We ran GGA-PBEsol on YSc2InN4 (Pmm2) ((001) plane strained biaxially by -1%) and found that its m_h* (harmonic average over directions) is 0.469 m_e, its E_strain is 3.349 meV per atom and its mean in-plane normal stress in the tension-positive convention is -4.203 GPa.

We ran r²SCAN on PtPd2IrSi4 (Pm) (remark: doubtful: the k-mesh, or the interpolation on it, may be too coarse) and found that its DOS within ~0.2 eV of E_F is 0.235 states/eV per atom.

When SnC (I-4m2) is calculated with GGA-PBEsol, the theoretical density is 6.602 g/cm^3, the mean distance to the closest neighbouring atom is 2.072 angstrom, the lattice constant a is 3.486 angstrom, the c is 27.05 angstrom and the mean first-shell distance at the Sn site is 2.155 angstrom.

When LiPdIn2 (Fm-3m) is calculated with PET-MAD-S 1.6 (machine-learned potential), the average volume per atom is 17.6 A^3/atom.

We ran GGA-PBE on TiYSc2O6 (R32) and found that its largest atomic spin magnetic moment is 0.788 Bohr magnetons.

When CoPd3 (P63/mmc) (under an applied pressure of 4 GPa) is calculated with GGA-PBEsol, the calculated band-gap energy is 0.00 eV.

We ran optB88-vdW on NbOBr3 (C2/m) (remark: doubtful: it includes the strain energy of another functional's geometry) and found that its formation energy per atom is -1.74 eV atom⁻¹. When NbOBr3 (phase not stated) is measured, the formation enthalpy is -747 kJ/mol (298 K).

We ran PBEsol+D3(BJ) on SnO (Pmn21) (remark: doubtful: it relaxed to a cell whose proportions differ from the given one's by over 8%) and found that its min. optical phonon freq. at Γ (imag. as negative) is 82.67 cm-1.

We ran revPBE on SnSi7C8 (Pm) and found that its m_e* is 0.35 m_e.

We ran GGA-PBE on TiV4Si3 (I4/mcm) ((001) plane strained biaxially by -2.4%) (remark: doubtful: the average over energy may be far from the value at the Fermi level itself, and can even change the other way) and found that its DOS within ~0.4 eV of E_F is 0.870 states/eV per atom.

When a 2D sheet of YBiTa2O4S4 is calculated with GGA-PBEsol, the calculated band-gap energy is 1.73 eV.

We ran r²SCAN on smithsonite (ZnCO3) (R-3c) and found that its calculated minimum direct band gap is 5.263 eV.

When CoNi4Cu5 (P-6m2) (under an applied pressure of 5 GPa) is calculated with EAM (force field), the average volume per atom is 11.1 A^3/atom.

When Ba2ZrTiO6 (Fm-3m) is calculated with GGA-PBE, the formation energy per atom is -3.22 eV atom⁻¹.

We ran PBE0@PBE on α-Sr3P2O8 and found that its calculated minimum direct band gap is 8.700 eV.

When a 2D sheet of PtAsF (uniaxially strained in-plane by +3%, normal to a shortest lattice vector) is calculated with GGA-PBEsol (remark: doubtful), the EA is 4.22 eV.

We ran GGA-PBEsol on Ti2Si3C5 (P3m1) (under an applied pressure of 20 GPa) and found that its calculated band-gap energy is 1.03 eV.

When InAl3N4 (P3m1) (at 15 GPa) is calculated with GLLB-SC, the m_e* is 0.36 m_e.

When Hg4STe2Se (Pmm2) (at the lattice parameters of Cd4STe2Se) is calculated with LDA, the calculated band-gap energy is 0.00 eV.

When Sr2ZnWO6 (Fm-3m) (at 8 GPa) is calculated with HSE06@PBE, the calculated band-gap energy is 4.83 eV.

When BaAl2Si2 (Pnma) ((001) plane strained biaxially by -2.25%) is calculated with GGA-PBE, the calculated band-gap energy is 0.00 eV.

We ran GGA-PBE on Al2NP (R3m) (uniaxial [0001] strain of -2.25%, laterally clamped) and found that its mean distance to the closest neighbouring atom is 2.023 angstrom, its minimum first-shell coordination distance d_min of Al is 1.889 angstrom and its longest Al bond length in the first coordination shell is 2.068 angstrom.

We ran PET-MAD-S 1.6 (machine-learned potential) on GaSbSeTe2 (Imm2) and found that its min. optical phonon freq. at Γ (imag. as negative) is -31.44 cm-1.

When Sc3Ga2N5 (I4/mmm) ((100) plane strained biaxially by +1%) is calculated with GGA-PBEsol, the average volume per atom is 10.7 A^3/atom.